Calculated properties

Ni1 Pd1 V8 (Cmmm, #65)
functional: PET-OMat-S (machine-learned potential)
remark: doubtful: the cell and its end members may not have kept one structure
V4Pd–V4Ni mixing energy (I4/mmm endmembers as reference): 14.44 meV atom⁻¹